Calculated properties

Ru(Me-amd)(CO) adsorbed on Al/Ru-terminated RuAl(110), Me-amd: N,N'-dimethylacetamidinate
functional: rev-vdW-DF2
shortest bond from adsorbate Ru to surface Al: 2.46 Å
shortest bond from adsorbate Ru to surface Ru: 2.69 Å
shortest bond from adsorbate N to surface Ru: 2.08 Å
shortest bond from adsorbate C to surface Ru: 2.03 Å
shortest bond from adsorbate C to surface Al: 2.40 Å
shortest bond from adsorbate O to surface Ru: 2.25 Å